Within SevenNet-0 (machine-learned potential), Ag₄Zn₂TiGeSe₈ in C2 is found to have an enthalpy of formation of -0.5 eV per atom. Cu₇Al in Fm-3m was studied in DFT-LDA (remark: doubtful: it includes the strain energy of another functional's geometry), where its enthalpy of formation equals -0.1 eV per atom. Hf₃NbCN₂ in Imm2 was studied in rSCAN (remark: doubtful: it includes the strain energy of another functional's geometry), where its enthalpy of formation equals -1.3 eV per atom. Within N12, VCo₃Pd₂ in C2/m (remark: doubtful: it includes the strain energy of another functional's geometry) is found to have an enthalpy of formation of 0.0 eV per atom. Within MACE-MPA-0 (machine-learned potential), SrBa2YTe4 in P2/m is found to have an enthalpy of formation of -1.7 eV per atom. PbHg4Te5 in I-4m2 was studied in DFT (PBEsol), where its enthalpy of formation equals -0.1 eV per atom. Within r2SCAN meta-GGA, Na₂Cr₂O₇ (sodium dichromate) in C2/m is found to have an enthalpy of formation of -1.9 eV per atom. As measured, Na2Cr2O7 (P-1) has a formation enthalpy of -1978.6 kJ/mol (298 K). GaMnIr₂ in P4/mmm was studied in MACE-MPA-0 (machine-learned potential), where its enthalpy of formation equals -0.3 eV per atom. Y3Sb2Se in Immm was studied in r2SCAN meta-GGA, where its enthalpy of formation equals -1.6 eV per atom. YNiZn₄ in F-43m was studied in r2SCAN meta-GGA, where its enthalpy of formation equals -0.2 eV per atom. Within r2SCAN meta-GGA, Pb₃CdSe₄ in P4/mmm is found to have an enthalpy of formation of -0.6 eV per atom. CoCu₃ in P4/nmm was studied in DFT-LDA, where its enthalpy of formation equals 0.0 eV per atom. Within OFR2, Fe5GaSn2 in P4/mmm (remark: doubtful: it includes the strain energy of another functional's geometry) is found to have an enthalpy of formation of 0.2 eV per atom. Cu2N2C2SO in Pm was studied in HSE06+D3(BJ) (remark: doubtful: it includes the strain energy of another functional's geometry), where its enthalpy of formation equals 0.0 eV per atom. Co2Ni3Cu2Al7 in Amm2 was studied in r2SCAN meta-GGA, where its enthalpy of formation equals -0.5 eV per atom. Pb4CdTe5 in C2/m was studied in HSE06 hybrid DFT, where its enthalpy of formation equals -0.4 eV per atom.